| formula | symmetry | theory | tuned short-range exact-exchange mixing parameter [%] | position variance ⟨r²⟩ − ⟨r⟩² of the tuning Wannier function [Å²] |
|---|---|---|---|---|
| Cs3BiO3 (cesium bismuth oxide) | No. 198 | an optimally tuned hybrid (PBE-based) | 20.9 | 2.90 |